{"compound": "a free-standing (110) film of 6 cation layers cut from rutile (P42/mnm) SnO2", "system": "2×1 cell, bare", "method": "r2SCAN+rVV10", "remark": "not checked against measurements", "surface stress σs parallel to the 6.40 Å side of the cell (+ tensile, − compressive) [N/m]": 3.07, "tension-positive surface stress at right angles to the cell's 6.40 Å side [N/m]": -0.82, "shear surface stress along the 6.40 Å cell edge (absolute value) [N/m]": 0.00}